Computed values

When an O atom (neighbours Zn at 1.84 Å (which has 4 O), In at 2.04 Å (5 O), In at 2.05 Å (5 O)) in low-density non-crystalline InGaZnO$_{4}$ (mass density 4.75 g/cm³) (pristine, quenched model 1, 1 eV broadening, energies calibrated against the measured ZnO peak) is calculated with LAK with a full core hole on r²SCAN geometries (remark: such values missed their lab check; a learned potential made the glass), the photon energy at which the O K-edge absorption cross section first reaches 0.25 Mb is 531.27 eV, the spectral centroid E$_{c}$ of the oxygen K-edge absorption in the range 528 to 548 eV is 538.68 eV, the energy position of peak 1 of 4 in the O K-edge X-ray absorption near-edge structure is 532.8 eV, the O K-edge absorption peak energy (2nd of 4 peaks) is 535.0 eV, the O K-edge XANES peak position (peak 3 of 4) is 540.0 eV and the O K-edge XAS peak position (4th of 4 peaks) is 545.4 eV.